Crystal & Symmetry & Method & Remark & Alloy formation enthalpy from the C2/m parent compounds Ti$_2$ZrMoSe$_8$ and Ti$_2$ZrMoS$_8$ [meV/atom] \\
\hline
Ti2ZrMoSe3S5 & Cm & HSE06 & doubtful: it includes the strain energy of another functional's geometry & -0.841 \\